Simulation summary

HSE06 run on Nb2AsP (C2) finished: formation energy from the elements = -1.0 eV atom⁻¹